baddeleyite (zirconia), Zn substitutional on Zr, charge -1, spin 1/2, about C1 symmetry, nucleus: Zr with 7 O at 2.06 to 2.28 Å, 2.13 Å from the atom with the most spin; DFT-HSE06 (remark: this charge is never the stable one); e²qQ/h (⁹¹Zr) 20.5 MHz; asymmetry parameter of the electric-field-gradient (EFG) tensor 0.84; atomic spin population (Voronoi partitioning) -0.009 electrons; integrated s spin density inside the atomic PAW sphere -0.002 electrons; l = 1 component of the spin population in the atom's PAW sphere -0.001 electrons; d-orbital spin population in the atom's PAW sphere -0.008 electrons
HfZrO4 in Pc, W on Hf's site next to interstitial O, polar orthorhombic phase, Hf and Zr in alternate (001) planes, charge -1, spin 1/2, about C1 symmetry, nucleus: Zr with 7 O at 2.05 to 2.28 Å, 3.48 Å from the atom with the most spin; PBEsol on HSE06 geometries (remark: not checked against measurements); e²qQ/h (⁹¹Zr) -34.3 MHz
alpha-alumina, Zr substitutional on Al complexed with a Zr substitutional on Al, charge -1, spin 1/2, about Ci symmetry, nucleus: Zr with 6 O at 2.07 to 2.23 Å, part of the defect and with the most spin, mean of 2 alike; DFT-HSE06 (remark: not checked against measurements; the sign means little, as η is near 1); e²qQ/h (⁹¹Zr) 27.3 MHz; asymmetry parameter of the electric-field-gradient (EFG) tensor 0.95
zircon-type ZrSiO4, F substitutional on O, charge 0, spin 1/2, about Cs symmetry, nucleus: Zr with 8 O at 2.12 to 2.31 Å, 3.63 Å from the atom with the most spin; DFT-HSE06 (remark: not checked against measurements; this charge is never the stable one); e²qQ/h (⁹¹Zr) -22.8 MHz; asymmetry parameter of the electric-field-gradient (EFG) tensor 0.13